Q: What does r²SCAN give for Ni$_{5}$Se$_{8}$ (F$\bar{4}$3m)?
A: The reflectance (λ = 450 nm) is 49 %, the reflectance (λ = 550 nm) is 52 %, the reflectance (λ = 633 nm) is 55 % and the reflectance (λ = 650 nm) is 55 %.

Task: estimate the r²SCAN result for MgRh$_{3}$Si$_{7}$ (R$\bar{3}$c).
Answer: reflectance (λ = 450 nm) 51 %, reflectance (λ = 550 nm) 47 %, reflectance (λ = 633 nm) 48 % and reflectance (λ = 650 nm) 48 %

Task: estimate the r²SCAN result for Ti$_{4}$SiAsN$_{2}$ (P$\bar{6}$m2).
Answer: reflectance (λ = 450 nm) 54 %, reflectance (λ = 550 nm) 57 %, reflectance (λ = 633 nm) 58 % and reflectance (λ = 650 nm) 57 %

Task: estimate the r²SCAN result for SrZn$_{3}$Ga$_{2}$ (C2/m).
Answer: reflectance (λ = 450 nm) 62 %, reflectance (λ = 550 nm) 60 %, reflectance (λ = 633 nm) 59 % and reflectance (λ = 650 nm) 59 %

Task: estimate the r²SCAN result for Bi2ZnO6 (P42/mnm).
Answer: reflectance (λ = 450 nm) 22 %, reflectance (λ = 550 nm) 21 %, reflectance (λ = 633 nm) 21 % and reflectance (λ = 650 nm) 21 %

Task: estimate the r²SCAN result for Na4HgTl3 (P-4m2).
Answer: reflectance (λ = 450 nm) 61 %, reflectance (λ = 550 nm) 71 %, reflectance (λ = 633 nm) 72 % and reflectance (λ = 650 nm) 71 %

Q: What does r²SCAN give for Cu$_{2}$ZnInSe$_{4}$ (I$\bar{4}$2m)?
A: The reflectance (λ = 450 nm) is 22 %, the reflectance (λ = 550 nm) is 19 %, the reflectance (λ = 633 nm) is 14 % and the reflectance (λ = 650 nm) is 13 %.

Task: estimate the r²SCAN result for SnTaS$_{2}$ (P$\bar{6}$m2).
Answer: reflectance (λ = 450 nm) 38 %, reflectance (λ = 550 nm) 41 %, reflectance (λ = 633 nm) 50 % and reflectance (λ = 650 nm) 53 %